DFT results

Sr4Hf3SnO12 (space group #2), lithium at the strontium position, site 2i at 0.01 0.52 0.25 | r2SCAN with HSE06 band edges | transition level above valence band (0/-1) 0.95 eV | transition level below conduction band (0/-1) 4.98 eV
wurtzite AlN (space group P63mc), C on N's site | PBE0 | transition level above valence band (+1/0) 1.08 eV | transition level above valence band (0/-1) 2.06 eV
Mg2Sn2As3P (space group #5), antimony at the tin position | HSE06 | transition level above valence band (+1/0) 1.36 eV | transition level below conduction band (+1/0) 0.13 eV
Sr2Mn3(HPO4)2(PO4)2 (space group #14), (100) facet, outermost layer O, subsurface Sr | r2SCAN+U | outer atoms move out from slab middle (O) 0.17 Å
Sr2YbReO6 (space group #225), (111) facet, outermost layer a half layer of Yb, subsurface SrO3 | r²SCAN | outer atoms move out from slab middle (Yb) -0.20 Å
diamond-cubic Ge, pair made of an antimony substitutional and a boron substitutional | HSE06 | binding energy (positive if they attract) (B_Ge(-1) + Sb_Ge(+1) → B_Ge–Sb_Ge(0)) 0.40 eV
C2H4O6P2Sn2 (space group #14), (010) facet, outermost layer O, subsurface O and Sn, from the bulk band edges | HSE06 | electron affinity 1.1 eV
tetragonal YPO4, fluorine at the oxygen position | HSE06 | transition level above valence band (+1/-1) 4.77 eV | transition level below conduction band (+1/-1) 3.05 eV
InCrF6 (space group R-3), (11-20) surface, ending in F over F and F | r2SCAN+U | outer atoms move out from slab middle (F) 0.64 Å
Ce3In (space group Pm-3m), dilute Cu solute | r²SCAN (remark: it replaces Ce; with a chemical potential of -0.15 eV for the replaced atom) | heat of solution from its element 0.76 eV
beta-AgVO3 (space group Cm), Tm on Ag's site, site 2a at 0.3 0 0.91 | r2SCAN with HSE06 band edges (remark: further charges may be stable; 4f levels left out) | transition level above valence band (+2/+1) 1.96 eV | transition level below conduction band (+2/+1) 0.90 eV | transition level above valence band (+1/0) 2.11 eV | transition level below conduction band (+1/0) 0.74 eV
zinc-blende CdTe, pair made of an interstitial hydrogen atom and an interstitial hydrogen atom | HSE06 | net spin moment (charge 0) 0 μB
4H-SiC (space group P63mc), F on C's site next to P on C's site | HSE06 | transition level above valence band (+2/+1) 2.36 eV | transition level below conduction band (+2/+1) 0.78 eV | transition level above valence band (+1/0) 2.55 eV | transition level below conduction band (+1/0) 0.59 eV
YMnAlO5 (space group #55), (010) facet, outermost layer a half layer of Y, subsurface a half layer of O, a half layer of O, a half layer of Y and Al | r2SCAN+U | moment within spheres of topmost atoms (Mn) 2.50 μB
Cu2Al2Se3S (space group #5), missing sulfur atom | r2SCAN with HSE06 band edges | zero phonon line (hole capture at charge -1) 1.84 eV | relaxation energy (hole capture at charge -1) 0.23 eV | mean phonon energy (hole capture at charge -1) 24 meV | lower bound on the Huang Rhys factor (hole capture at charge -1) 9.5 | classical barrier to nonradiative capture (hole capture at charge -1) 2.81 eV | emission peak if radiative (hole capture at charge -1) 1.61 eV
RhSbP (space group #14), (100) facet, outermost layer Sb, subsurface Rh, from the bulk band edges | HSE06 | ionization energy 5.0 eV
Sb2AsS2 (space group #12), chlorine at the sulfur position, site 4i at 0.2 0 0.74 | DD-RSH-CAM (remark: further charges may be stable) | transition level above valence band (+1/0) 0.55 eV | transition level below conduction band (+1/0) 0.00 eV
SnSe5 (space group #12) | r2SCAN+rVV10 | layer electron affinity 5.14 eV | layer thickness between outermost nuclei 3.17 Å | layer spacing in the crystal 6.20 Å | shortest contact between layers 3.71 Å
ScTaO4 (space group #30), titanium at the tantalum position | HSE06 | transition level above valence band (+2/+1) 0.52 eV | transition level below conduction band (+2/+1) 4.72 eV | transition level above valence band (+1/0) 0.96 eV | transition level below conduction band (+1/0) 4.28 eV | transition level above valence band (0/-1) 1.09 eV | transition level below conduction band (0/-1) 4.15 eV
CuGa3As2Te2 (space group #115), silicon at the gallium position, site 1d at 0 0 0.5, in the growth that favours it most | r2SCAN+rVV10 with HSE06 band edges | formation energy with Fermi level at valence band top (charge +1) 0.23 eV | formation energy with Fermi level at valence band top (charge 0) 1.16 eV | formation energy with Fermi level at valence band top (charge -1) 2.51 eV
quartz-type BAsO4 (space group P3121), F on O's site, site 6c at 0.08 0.69 0.78 | r2SCAN with HSE06 band edges | zero phonon line (hole capture at charge -1) 3.68 eV | relaxation energy (hole capture at charge -1) 1.30 eV | mean phonon energy (hole capture at charge -1) 86 meV | lower bound on the Huang Rhys factor (hole capture at charge -1) 15.0 | classical barrier to nonradiative capture (hole capture at charge -1) 1.09 eV | emission peak if radiative (hole capture at charge -1) 2.38 eV
BaSn3O4 (space group #190), (21-30) facet, outermost layer Sn (out of Sn2O2), subsurface Sn and BaO, from the bulk band edges | r²SCAN | electron affinity 2.2 eV
Ir3Si4 (space group Pnma), dilute B solute on Si's site | r²SCAN (remark: with a chemical potential of -0.45 eV for the replaced atom) | heat of solution from its element 0.35 eV
monoclinic HfO2, pair made of fluorine at the oxygen position and barium at the hafnium position | HSE06 (remark: the host may rearrange around Ba_Hf–F_O(+2); a lower state of Ba_Hf–F_O(+2) may be missing) | net spin moment (charge +2) 1 μB
α-HIO3, neutral missing hydrogen atom, H-rich | r2SCAN+rVV10 | formation energy 3.1 eV
Ho4NiGa12 (space group #229), (111) facet, outermost layer 3 Ga, subsurface Ho4Ga6 | r²SCAN | work function 4.2 eV
BaSF (space group #12), (111) facet, outermost layer SF, subsurface 2 Ba, from the bulk band edges | r²SCAN | ionization energy 4.5 eV
α-Al2O3 (space group R-3c), Li on Al's site | PBE0 (remark: the host may rearrange around Li_Al(+1)) | transition level above valence band (+1/0) 1.18 eV
β-Ga2O3 (space group C2/m), Cl on O's site next to Fe on Ga's site | PBE0 | binding energy (positive if they attract) (Cl_O(+1) + Fe_Ga(0) → Cl_O–Fe_Ga(+1)) 0.03 eV | binding energy (positive if they attract) (Cl_O(+1) + Fe_Ga(-1) → Cl_O–Fe_Ga(0)) 0.79 eV
Ta3I7 (space group #64) | r2SCAN+rVV10 | calculated layer band gap 1.03 eV | calculated layer band gap with spin-orbit coupling 1.03 eV
MgV3O7 (space group #62), (100) facet, outermost layer Mg, subsurface 2 O, O and 2 V | r2SCAN+U | outer atoms move out from slab middle (Mg) -0.70 Å
Ga4SiO8 (space group C2/m), O vacancy, site 4i at 0.35 0 0.54 | r2SCAN with HSE06 band edges (remark: further charges may be stable) | transition level above valence band (+2/0) 2.78 eV | transition level below conduction band (+2/0) 1.81 eV